Simulation summary

When an isolated pair of neutral Sb and Ba atoms (lowest electronic state found, head-on collision, by centre-of-mass energy) is calculated with scalar-relativistic CCSD(T) (remark: not checked against measurements), the distance of closest approach (at 1000 eV) is 0.748 Å and the distance of closest approach (at 3000 eV) is 0.537 Å.